| formula | symmetry | system | method | result |
|---|---|---|---|---|
| PtRuZrSc | F-43m, cubic | +2% biaxial strain parallel to (001) | SOGGA | DOS within ~0.2 eV of E_F 0.628 states/eV per atom; average Fermi velocity 4.869 10⁵ m/s; average in-plane stress (σ_xx + σ_yy)/2 (tensile > 0) 1.550 GPa |
| NiRuCaSi2 | I-4m2, tetragonal | - | HSE06 | DOS within ~0.2 eV of E_F 0.245 states/eV per atom |
| Co4FeGe3 | P4/mmm, tetragonal | - | LDA | DOS within ~0.2 eV of E_F 1.032 states/eV per atom; spin polarisation of the electronic states near the Fermi level -49.39 %; maximum local spin moment 2.688 Bohr magnetons |
| AgNi5 | Pmmm | - | WC | DOS within ~0.2 eV of E_F 1.609 states/eV per atom; spin polarisation of the electronic states near the Fermi level -78.10 %; maximum local spin moment 0.634 Bohr magnetons |
| NbTaTi2C4 | P4mm, tetragonal | - | r²SCAN | DOS within ~0.2 eV of E_F 0.250 states/eV per atom |
| MoIrSi | Imma | on the lattice of MoIrAl | HSE06 | DOS within ~0.2 eV of E_F 0.442 states/eV per atom |
| Ga3Ni2Co | P4/mmm, tetragonal | P = 4 GPa | HSE06 | DOS within ~0.2 eV of E_F 0.237 states/eV per atom |
| ZrZnAg2 | I-4m2 | - | PBEsol | DOS within ~0.2 eV of E_F 0.391 states/eV per atom; average Fermi velocity 4.701 10⁵ m/s; Voigt–Reuss–Hill shear modulus 35.88 GPa; VRH-averaged elastic modulus E 98.23 GPa; direction-averaged ω_p 3.824 eV; directionally averaged resistivity–mean free path product 17.27 10⁻¹⁶ Ω m² |
| AuIn2Sn2Sb | R-3m | - | PBEsol | DOS within ~0.2 eV of E_F 0.398 states/eV per atom; direction-averaged ω_p 7.632 eV; unscreened plasma energy in the basal plane 8.039 eV; c-axis Drude plasma frequency 6.744 eV; directionally averaged resistivity–mean free path product 9.844 10⁻¹⁶ Ω m²; ρλ perpendicular to the c-axis 9.275 10⁻¹⁶ Ω m² |
| VCdAg2Te4 | I-42m, tetragonal | ε_[001] = -1.5%, uniaxial | LDA | DOS within ~0.2 eV of E_F 0.412 states/eV per atom; spin polarisation of the electronic states near the Fermi level 96.89 %; maximum local spin moment 1.151 Bohr magnetons |
| MgPd5Te | P4/mmm | - | r²SCAN | DOS within ~0.2 eV of E_F 0.276 states/eV per atom |
| NbZn2Ga | P4/mmm | - | HSE06 | DOS within ~0.2 eV of E_F 0.182 states/eV per atom; average Fermi velocity 8.592 10⁵ m/s; Voigt–Reuss–Hill shear modulus 89.08 GPa; VRH-averaged elastic modulus E 218.8 GPa; elastic modulus C11 249.2 GPa; elastic modulus C12 87.07 GPa |
| V2SSeTe2 | R3m, rhombohedral | - | LDA | DOS within ~0.2 eV of E_F 0.675 states/eV per atom; spin polarisation of the electronic states near the Fermi level -49.47 %; maximum local spin moment 0.801 Bohr magnetons |
| A15 Ta3Au | Pm-3n | +1% uniaxial strain along [001] | HSE12s | DOS within ~0.2 eV of E_F 1.125 states/eV per atom; E(ε) − E(0) 1.926 meV atom⁻¹; uniaxial stress (tension positive) 3.667 GPa |
| Ga4N3As | P3m1 | +3% uniaxial strain along [1-100] | MVS | DOS within ~0.2 eV of E_F 0.055 states/eV per atom |
| Sn2Ge3C | P3m1 | -1.2% biaxial strain in the (10-10) plane | LDA | DOS within ~0.2 eV of E_F 0.120 states/eV per atom |